| Compound | Case | Method | Remark | Result |
|---|---|---|---|---|
| amorphous In-Ga-Zn oxide (In:Ga:Zn = 10:1:1) | O atom (bonded to 2 In and 1 Ga; 3.23 Å from the defect) at an O vacancy (charge 0; the missing O was bonded to 2 In and 1 Ga; nearest metals Ga at 1.8 Å, In at 2.1 Å, In at 2.6 Å, In at 3.1 Å and In at 3.2 Å) | HSE06 on r²SCAN geometries | such values missed their lab check; a learned potential made the glass; it may ionize in a larger cell | C_Q(¹⁷O) 4.67 MHz |
| a single Rh adatom on Rh(111) with Sb in a quarter of its top layer | - | r²SCAN+rVV10 | this method missed its lab check on metal adatoms; the slab's magnetism may be an artefact; the added element's arrangement is assumed | adatom adsorption energy E_ads (gas-phase atom as zero, negative if bound) -3.800 eV |
| Si0.5Ge0.5(100) (2×1) reconstruction with one H on each atom of the dimers | etch step (*Ge)2Ge(OH)2 + H2O(g) + H2O(g) → (*Ge)Ge(OH)3 + *GeH + H2O(g) (H2O breaking the Ge-Ge back bond, with a second H2O as the proton's relay; once the site has reacted with 1 H2O), periodic surface cell, 1.22 nm² in area | rev-vdW-DF2//r²SCAN+rVV10 | not checked against measurements; one random arrangement of the alloy | initial-state coadsorption energy E_coads for both molecules (negative values indicate binding) -0.99 eV; reaction energy ΔE = E(separated products) − E(separated reactants) 0.36 eV; energy of reaction at the most favorable site found, from isolated reactants to desorbed products 0.25 eV; reaction energy before product desorption, relative to the separated reactants -0.10 eV; E_des of the gaseous product 0.46 eV |
| one hafnium atom on an unsupported, defect-free monolayer of 1H-MoS2 | - | RPBE on r²SCAN+rVV10 geometries | not checked against measurements; a trap on the path costs more to leave; assumes that the spin changes freely | E_b for penetration through the sheet, from the landing site 2.75 eV |